Simulation summary

formula  system  method  remark  isotropic hyperfine parameter a for ²⁷Al [MHz]  ²⁷Al anisotropic hyperfine constant b (A∥ = a + 2b) [MHz]
AlN  Zr–vacancy complex (ZrAl–VN), charge +1, spin 1/2, about Cs symmetry, nucleus: Al with 4 N at 1.89 to 1.90 Å, 3.19 Å from the atom with the most spin  HSE  the isotropic part lacks core polarization  10.1  0.89
corundum (Al2O3)  Cl–F complex (ClO–FO), charge +1, spin 1/2, about C1 symmetry, nucleus: Al with 4 O at 1.77 to 2.01 Å and 1 Cl at 2.18 Å, 2.56 Å from the atom with the most spin  r2SCAN on HSE06 geometries  this charge is never the stable one; the isotropic part lacks core polarization  500  25.2